Calculated properties

We ran ωB97M-V/SMD//B3LYP-D4 on the aqueous cleavage of the Si-Sb bond of SiF3-SbH2 (a cluster model of antimony-doped silicon) by HF (3 further explicit waters, etchant at 1 mol/L, associative path) (remark: this method missed its lab check) and found that its ΔG‡(25 °C, largest rise from reactants or any earlier minimum) is 63.4 kJ mol⁻¹, its per-bond log10 TST rate (rate in s⁻¹) for 1 M etchant at T = 25 °C is 1.7 and its base-10 logarithm of the second-order rate constant per bond in L/(mol·s) from the Eyring equation at 25 °C and infinite dilution is 1.7. We ran hybrid DFT (HSE06) on nickel on the zirconium site in m-ZrO2 (charge 0, spin 1, about C1 symmetry, nucleus: O with 1 Ni at 1.87 Å and 2 Zr at 2.06 to 2.14 Å, 1.87 Å from the atom with the most spin) (remark: a lower, rearranged state exists) and found that its ¹⁷O Fermi contact term is -3.51 MHz, its electron–nuclear dipolar coupling constant T for ¹⁷O (A∥ = A_iso + 2T) is 3.05 MHz, its quadrupolar coupling constant χ of oxygen-17 is -5.75 MHz, its η_EFG is 0.14, its Voronoi atomic spin population ρ is -0.031 electrons and its p contribution to the site's PAW-sphere spin magnetisation is -0.028 electrons. When a Zn atom (bonded to 5 O at 1.97 to 2.13 Å) in a-Ga-Zn-O (cation ratio Ga:Zn = 2:1) (defect-free, quenched sample 7) is calculated with LAK on r2SCAN geometries (remark: such values missed their lab check; a learned potential made the glass), the electric quadrupole interaction constant C_Q(⁶⁷Zn) is 17.5 MHz. We ran HSE06 ΔSCF on r2SCAN geometries on a tellurium divacancy in CdTe (charge +2, atom: Cd with 1 Cd at 2.76 Å and 2 Te at 3.01 Å, part of the defect) (remark: such values missed their lab check, which had only other elements) and found that its Cd 3d XPS chemical shift relative to the defect-free host is 0.28 eV. When an ordered monolayer of the carboxylic acid C7H6O2 (R-COOH → RCOO* + H*, R = phenyl, H* on a surface anion) on bare GaN(10-10) surface (3.04 molecules per nm², 1 per cell) is calculated with rev-vdW-DF2 (remark: this kind of calculation missed its lab check; such tilts were far too large), the tail tilt angle θ from the surface normal is 49 °. When C2/m β-Ga2O3 as a free-standing (100) film of 6 cation layers (indexed on a 12.2 × 3.0 × 5.8 Å cell, 2×1 cell, bare, doped with 1 Mg for Ga and 1 interstitial H per 35 Å² cell, dopants in the second cation layer) is calculated with one-shot HSE06 on r2SCAN+rVV10 orbitals and geometries (remark: not checked against measurements; the k-mesh can miss a band edge), the ionization energy of the surface near the dopants is 8.04 eV, the ionisation energy of the far face is 7.94 eV, the electron affinity of the surface near the dopants is 4.19 eV, the electron affinity Eea of the film face away from the dopants is 4.08 eV and the computed band-gap energy (counting any surface states) is 3.86 eV. We ran RPBE//rev-vdW-DF2 on the reaction SiHCl3* → SiCl3* + H* on Ni-terminated δ-Ni2Si(100) (axes b < a < c) precovered with 13.4 Si per nm² (1.05 nm² cell) (remark: not checked against measurements; the surface itself rearranges) and found that its reaction energy at infinite separation of the adsorbed species is -1.27 eV. We ran HSE06 on r2SCAN+rVV10 geometries on wurtzite AlN with 8.33% Y on the cation sublattice ((0001) film at +1% biaxial strain, one quasi-random Al44Y4N48 cell, lowest unconstrained path found for polarization reversal in 48 formula units) and found that its computed band-gap energy (at the transition state) is 4.50 eV. When SiI2CH3/ScSi(010) (Sc/Si-terminated, axis convention c < a < b) is calculated with rev-vdW-DF2 (remark: some starts fell apart, so it may be short-lived), the q_Bader(ads) is -0.99 e, the adsorption-induced work function shift Δφ for a surface area of 1.16 nm² per adsorbate is 0.54 eV and the highest adsorbate normal-mode frequency (harmonic approximation) is 3031 cm^-1. When an F atom (in ClF, which has no bond to the surface; bonded to Cl; accepting an H bond from N) of reacted ClF3 (split into ClF2 (with no bond to the surface) and F (on N)) on Si3N4(0001) (β phase, NH2: 6.0 nm⁻², NH: 6.0 nm⁻²) (coverage 0.67 per nm²) is calculated with HSE06 ΔSCF on r2SCAN+rVV10 geometries (remark: not checked against measurements; other products may be lower; less sure, as electrons probably drifted into a level that the hole pulls down), the ΔBE F 1s vs. gaseous ClF3 reference averaged over 3 F atoms bonded to Cl is -4.71 eV. We ran DFT (r2SCAN) on an O atom (bonded to 3 In and 1 Zn; 3.45 Å from the defect) at an O vacancy holding one H (charge -1; as H on metal; the missing O was bonded to 1 In and 2 Zn; nearest metals Zn at 1.8 Å, Zn at 2.0 Å, In at 2.1 Å, In at 3.3 Å and Ga at 3.4 Å) in non-crystalline In–Ga–Zn oxide with [In]:[Ga]:[Zn] = 3:1:2 (remark: not checked against measurements; a learned potential made the glass; it may ionize in a larger cell; metals trap two of the electrons, and in HSE06 such forms are almost never as stable as charge +1; without the cell's charged background, about 0.2 eV higher per unit of positive charge; with the core hole its sign may differ) and found that its initial-state O 1s core-level shift (CLS) from the mean O binding energy in the defect-free film is -0.36 eV and its O 1s binding energy shift without final-state effects, relative to the same atom in the absence of the defect is -0.20 eV. We ran RPBE on an adsorbed Cr monomer at a type-B step (triangular microfacet) on Cu(111) (remark: the same calculation in r2SCAN+rVV10 missed its lab check on metal adatoms) and found that its adsorption energy of the adatom attached to the step from the lower terrace, free-atom reference (negative = bound) is -2.440 eV. We ran LC-ωPBE-D3(BJ)/SMD//B3LYP-D4 on the Si-N bond-breaking reaction in wet etching of silicon nitride by aqueous H3PO4 plus H3O⁺ (cluster model SiF3-NHSiH3) (3 further explicit waters, etchant at 1 mol/L, its parts already together, associative path) (remark: this method missed its lab check) and found that its free energy of the pre-reaction complex with respect to the isolated reactants at 25 °C is 37.0 kJ mol⁻¹, its ΔG for forming the first intermediate, an adduct, from the separate reactants at 25 °C is 21.1 kJ mol⁻¹, its relative Gibbs energy of TS2 (hydrogen transfer, 25 °C, separated reactants as zero) is 32.6 kJ mol⁻¹, its second-intermediate free energy referenced to the free reactants (adduct, 25 °C) is -9.1 kJ mol⁻¹, its third transition-state free energy at 25 °C for silicon–oxygen bond formation with hydrogen transfer, referenced to infinitely separated reactants is 1.2 kJ mol⁻¹ and its Gibbs energy ΔG at 25 °C of the third intermediate (an adduct) referenced to infinitely separated reactants is -36.5 kJ mol⁻¹. We ran r2SCAN on HSE06 geometries on a pair made of fluorine on the oxygen site and yttrium on the aluminum site in corundum (Al2O3) (charge 0, spin 1/2, about C1 symmetry, nucleus: F with 2 Al at 1.72 to 1.86 Å and 1 Y at 2.12 Å, part of the defect, 2.12 Å from the atom with the most spin) (remark: this charge is never the stable one; in a test radical the isotropic part was over 25% off the all-electron value) and found that its isotropic ¹⁹F hyperfine coupling constant is 586 MHz and its anisotropic hf coupling A_aniso of ¹⁹F (A∥ = A_iso + 2A_aniso) is 84.1 MHz. When a surface O atom (bonded to H and 2 Zn; donating an H bond to O; 0.2 Å above the adsorbate-free surface's top heavy atom; one of 2 alike) beside intact adsorbed N2H4 on hydroxylated wurtzite ZnO(0001), with 5.6 bridging OH per nm² (coverage 0.92 per nm²) is calculated with r2SCAN on r2SCAN+rVV10 geometries (remark: the slab has an unscreened polarization field; a bond of the surface opens), the ground-state Bader charge of O is -1.30 e, the Bader charge of O with the core hole (hole charge included) is -0.81 e and the range of initial-state O 1s core-level shifts among like atoms (max − min) is 0.31 eV. When a pair made of fluorine on the oxygen site and the oxygen vacancy in quartz (SiO2) in #154 (net spin 1 μB at charge 0 and 0 μB at charge -1, in a metastable form at charge 0) is calculated with HISS (remark: it has rearranged away from the named sites; such values missed their lab check), the reorganisation energy λ for q = 0, starting at the q = -1 equilibrium geometry is 2.68 eV and the reorganisation energy λ for q = -1, starting at the q = 0 equilibrium geometry is 3.59 eV. When a C atom (bonded to 3 H and C; one of 6 alike) of intact adsorbed SiH2(NHtBu)2 on (2×2)-O/Ru(0001) (0.25 ML, hcp hollow) (coverage 0.57 per nm²) is calculated with r2SCAN ΔSCF on r2SCAN+rVV10 geometries (remark: not checked against measurements; at best metastable, as a reacted form is lower), the core-level C 1s binding-energy shift (relative to C bonded to 3 H and C in gaseous SiH2(NHtBu)2, after adding the adsorbate-free surface's work function) is -0.62 eV, the initial-state part of the C 1s shift (relative to C bonded to 3 H and C in gaseous SiH2(NHtBu)2, after adding the adsorbate-free surface's work function) is 0.92 eV and the final-state (screening) part of the C 1s shift (relative to C bonded to 3 H and C in gaseous SiH2(NHtBu)2, after adding the adsorbate-free surface's work function) is -1.54 eV. We ran optB88-vdW//rev-vdW-DF2 on Al(C2H5)3* → Al(C2H5)2* + C2H5* on PF3-precovered (3.0 nm⁻²) Al/Rh-terminated RhAl(110) (1.01 nm² cell) (remark: the same calculation in rev-vdW-DF2 missed its lab check on clean surfaces' barriers; a bond is so stretched that an adsorbate may be little more than its pieces; the layer rearranges into a higher form than its reference, and a lower one may exist; an adsorbed state may be short-lived; it may split as it lands) and found that its ETS − EIS, with the adsorbed reactant as initial state is 0.26 eV. We ran r2SCAN ΔSCF on the nearest metal to an H on metal at an O vacancy holding one H (charge -1; with two electrons trapped on metals) in non-crystalline In–Ga–Zn oxide with [In]:[Ga]:[Zn] = 5:1:3 (remark: not checked against measurements; a learned potential made the glass; most sites may ionize in a larger cell; most sites are probably less stable than at charge +1) and found that its 1σ scatter in ΔEB(In 3d) over 5 sites where the atom is In is 0.22 eV and its 1σ scatter in ΔEB(Zn 2p) over 10 sites where the atom is Zn is 0.40 eV. When the aqueous cleavage of the Ga-As bond of Ga(OH)2(H2O)-AsH2 (a cluster model of GaAs) by water (no further explicit waters, etchant at 1 mol/L, hydrolysis) is calculated with PBE0-D3(BJ)/SMD//B3LYP-D4 (remark: this method missed its lab check; includes the metal's uptake of water; the metal may hold too few waters), the Gibbs free energy change ΔG on going from the separated reactants to the second TS (Ga–As scission) at 25 °C is 37.5 kJ mol⁻¹. When the reaction Rh(cod)(Cp)* → Rh(cyclo[CCHCHCHCH])(cod)* + H* on Rh(211) precovered with 7.3 CO per nm² (1.78 nm² cell, cod: 1,5-cyclooctadiene) is calculated with rev-vdW-DF2, the breaking C-H bond distance at the TS is 1.62 Å, the transition-state imaginary-mode wavenumber with immobile slab atoms, sign dropped is 757 cm^-1, the net atomic Bader charges summed over the adsorbate in the transition state is 0.21 e and the ZPE difference between transition state and initial state is -0.23 eV. When the oxidation of the Si-Si bond in the silicon cluster model SiHF2-SiH3 by aqueous H2O2/NH3 (3 further explicit waters, etchant at 1 mol/L, its parts already together, multistep oxidation) is calculated with LC-ωPBE-D3(BJ)/SMD//B3LYP-D4 (remark: this method missed its lab check), the free energy of the pre-reaction complex with respect to the isolated reactants at 25 °C is 25.8 kJ mol⁻¹, the G(TS1) − G(separated reactants) for Si–O bond formation with H transfer at 25 °C is 29.6 kJ mol⁻¹, the free energy of the adduct intermediate relative to the isolated reactants at 25 °C is -10.4 kJ mol⁻¹, the G_rel of TS2 (Si–O formation + Si–Si scission + O–O scission + H transfer, 25 °C, zero at isolated reactants) is 38.6 kJ mol⁻¹ and the relative Gibbs energy of the post-reaction complex (25 °C, separated reactants as zero) is -556.7 kJ mol⁻¹. When gaseous InH(NMe3) (name: hydrido(trimethylamine)indium) is calculated with binary-encounter-Bethe (BEB) theory on G0W0 levels//ωB97X-D3(BJ) (remark: not checked against measurements), the total electron-impact ionization cross section at 8 eV is 0.481 Å², the total electron-impact ionization cross section at 10 eV is 1.41 Å², the total electron-impact ionization cross section at 12 eV is 2.41 Å², the total electron-impact ionization cross section at 15 eV is 4.13 Å², the total electron-impact ionization cross section at 20 eV is 7.57 Å² and the total electron-impact ionization cross section at 30 eV is 12.5 Å². We ran PBEsol on rescaled r2SCAN geometries on interstitial Cl in Pd2Si in P-62m (most stable site, Cl next to 9 Pd and 2 Si, host Si displaced off the lattice sites, Cl taken from Cl2 gas) (remark: not checked against measurements) and found that its solution energy E_sol excluding zero-point energy is 2.52 eV and its solution energy including r2SCAN zero-point energy is 2.54 eV. When a surface Ag atom (bonded to 9 Ag, and to N of the adsorbate; level with the adsorbate-free surface's top heavy atom; one of 2 alike) beside the adsorbed product of the step N2H4 → NHNH2* + H* (N2H4 dissociates at a bond to H) on bare Ag(111) slab (coverage 0.87 per nm²) is calculated with RPBE ΔSCF on r2SCAN+rVV10 geometries (remark: the product may have lower forms), the Ag 3d5/2 core-level binding energy relative to EF (calibrated against one experimental peak) is 368.07 eV and the ΔEB(Ag 3d5/2) relative to the substrate line is -0.24 eV. We ran PBE0-D3(BJ) on r2SCAN+rVV10 geometries on the reaction Hf-O + NH3 → Hf-NH2 + H-O of one molecule with one Hf-O bond in glassy Hf2Si2O5N2 (at the bond with the lowest transition state found) (remark: barely checked against measurements; a learned potential made the glass; probably about 0.2 eV too low, to judge by coupled cluster on molecules; the search is unsure in glasses with a metal; includes the molecule's move from another atom, where it may react more easily) and found that its activation energy Ea from the lowest-energy pre-reaction state at the bond is 0.35 eV. We ran RPBE//rev-vdW-DF2 on the reaction SiH3CH3* → SiH2CH3* + H* on Ni/Si-terminated NiSi(111) precovered with 0.6 iPr-dad per nm² (1.54 nm² cell, iPr-dad: 1,4-diisopropyl-1,4-diazabutadiene) (remark: the saddle is mainly another motion than the bond's breaking; the clean surface's cell may differ in width; it binds differently on the clean surface) and found that its change in apparent activation energy relative to the clean surface, both measured from the gas phase is 0.05 eV. When the reaction Zr(CH3O)(MeCp)2(CH3)* → Zr(cyclo[C(CH2)CHCHCHCH])(CH3O)(MeCp)(CH3)* + H* on Si-terminated ZrSi2(021) (axes c < a < b) is calculated with r2SCAN+rVV10//rev-vdW-DF2 (remark: the same calculation in rev-vdW-DF2 missed its lab check), the ETS − EIS, with the adsorbed reactant as initial state is 1.49 eV and the transition-state energy relative to the gas-phase reactant is -0.14 eV. When an ordered monolayer of the carboxylic acid C3H6O2 (R-COOH → RCOO* + ½ H2, R = ethyl) on adsorbate-free Al(111) surface is calculated with optB88-vdW on rev-vdW-DF2 geometries (remark: this kind of calculation missed its lab check), the molecular areal density of lowest energy per molecule (candidates 3.63, 4.15 and 4.84) is 4.84 molecules/nm². When the first transition state in the aqueous cleavage of the Si-Si bond of SiF3-SiH2OH (a cluster model of silicon) by water (3 further explicit waters, in pure water, associative path; at this point: Si-O forms and H transfer) is calculated with B3LYP-D4/C-PCM, the Si–Si_LG distance (LG: leaving group) is 2.355 Å, the imaginary frequency magnitude is 152 cm^-1, the forming Si–O bond distance is 1.861 Å and the angle between the forming bond and the leaving-group bond is 91 °. When the gas-phase dissociation BMe2(dmae) → BMe(dmae) + CH3 (dmae: 2-dimethylaminoethoxo) is calculated with B2GP-PLYP-D3(BJ)//ωB97X-D3(BJ) (remark: not checked against measurements), the bond dissociation energy (BDE) at 0 K is 4.02 eV. When an O atom (bonded to 2 In and 2 Ga at 1.89 to 2.28 Å) in a-In-Ga-O (cation ratio In:Ga = 2:1) (defect-free, quenched sample 3) is calculated with LAK on r2SCAN geometries (remark: such values missed their lab check; a learned potential made the glass; the sign means little, as η is near 1), the ¹⁷O quadrupole coupling constant (C_Q) is -2.49 MHz.